1. rock-salt TaC (Fm-3m), Cu substituting for Ta, 1 in 16: vdW-DF2 (remark: doubtful: it includes the strain energy of another functional's geometry) energy of substitution 3.75 eV